- O4TiW in Cmmm, no. 65: DFT (PBE) lowest q = 0 optical phonon frequency ν_opt (minus sign if imaginary) 130.4 1/cm
- Al4TeSeS2 in P3m1: PBE+D3(BJ) B_0 31 GPa
- AsIn2P in P-4m2, no. 115, +1.5% (001) biaxial strain: DFT (PBE) volume 28.3 Å3/atom
- As2CoMnNa2 in P-4m2, no. 115, +1.6% (110) biaxial strain: DFT (PBEsol) (remark: doubtful) magnetization M 0.26 μ_B/atom
- CNb2Ti in P63/mmc, no. 194: DFT (PBE) E_f -0.33 eV per atom
- GaGeKO4 in P63, no. 173: DFT (r2SCAN) calculated bandgap 3.86 eV
- cubic AlSb: GW (G0W0 from PBE) calculated minimum direct band gap 1.939 eV; vs experiment: smallest direct gap 2.22 eV (zincblende, 298 K, electroreflectance)
- Bi3GaO6 in R3, no. 146: hybrid DFT (HSE06) calculated bandgap 3.29 eV